[PBEsol on HSE06 geometries] hafnium oxide [Pca2₁], La(Hf)-V(O) pair, charge 0, spin 1/2, on the O site with 3 Hf at a mean 2.10 Å, about C1 symmetry, nucleus: O with 4 Hf at 2.12 to 2.24 Å, 2.17 Å from the atom with the most spin (remark: the electron may be partly the host's own): ¹⁷O isotropic hyperfine coupling constant = -10.7 MHz, anisotropic part b of the ¹⁷O hyperfine interaction (A∥ = a_iso + 2b) = -1.20 MHz, ¹⁷O quadrupole coupling constant = -1.43 MHz, spin-up minus spin-down electron count in the atom's Voronoi cell = 0.010 electrons
[r²SCAN on HSE06 geometries] alpha-Al2O3 [R-3c], Ca on Al's site next to Ca on Al's site, charge -1, spin 1/2, about C1 symmetry, nucleus: O with 2 Al at 1.85 to 1.92 Å and 2 Ca at 2.12 to 2.22 Å, with the most spin (remark: in a test radical the isotropic part was over 25% off the all-electron value): ¹⁷O isotropic hyperfine coupling constant = -86.8 MHz, anisotropic part b of the ¹⁷O hyperfine interaction (A∥ = a_iso + 2b) = -76.6 MHz